{"formula": "Mn2SiWO7", "sg": "Cm", "xc": "PET-OMat-S (machine-learned potential)", "bulk modulus K [GPa]": 96}
{"formula": "ScSb", "sg": "Fm-3m", "case": "on the lattice of ScSe", "xc": "MACE-MPA-0 (machine-learned potential)", "bulk modulus K [GPa]": 153}